Calculated properties

With RPBE//rev-vdW-DF2, we obtain for the H-loss step CH3NCH2* → CH3NCH* + H* on the ScSi(010) slab (Sc/Si-terminated, bulk cell edges c < a < b) an activation barrier relative to the adsorbed reactant of 0.80 eV and a transition-state energy referenced to the vapor-phase reactant of -0.27 eV.
Calculations on BeO (space group P63mc) (wurtzite structure, in shear on (0001) along [1-100], other stresses relaxed) with r2SCAN (remark: on a k-mesh that may miss the band edges) yield a computed band-gap energy under 0% shear deformation of 8.53 eV, a computed band-gap energy under 1.4% shear deformation of 8.50 eV, a computed band-gap energy under 3.5% shear deformation of 8.43 eV, a computed band-gap energy under 7% shear deformation of 8.28 eV, a computed band-gap energy under 10.5% shear deformation of 8.12 eV and a computed band-gap energy under 14% shear deformation of 7.96 eV.